We ran r2SCAN on FeSi-type RuSi(210) surface in P2₁3 and found that its specific surface energy is 2.3 J/m2.

When LiTa₂S₆(202̄1) surface in P3̄1m is calculated with r2SCAN+D4, the specific surface energy is 0.2 J/m2.